BaYB2O6 [R-3] by OFR2 → E_form -2.76 eV/atom